Simulation summary

At the optB88-vdW//rev-vdW-DF2 level, the reaction AlH3(N(CH3)3)* → AlH2(N(CH3)3)* + H* on Ru(0001) precovered with 1.3 hfac per nm² (1.59 nm² cell, hfac: hexafluoroacetylacetonate) (remark: the same calculation in rev-vdW-DF2 missed its lab check on clean surfaces' barriers) shows a saddle-point energy with respect to the gaseous reactant of -4.44 eV. According to r2SCAN+rVV10//rev-vdW-DF2, MoO$_2$Cl$_2$* → MoO$_2$Cl* + Cl* on Mo(321) precovered with 16.2 B/nm² (supercell area of 1.11 nm²) (remark: the same calculation in rev-vdW-DF2 missed its lab check on clean surfaces' barriers; the barrier may be far too high, as the path may not begin at the reactant's lowest pose; the search may have missed a lower arrangement of the layer) has a saddle-point energy with respect to the gaseous reactant of -2.85 eV.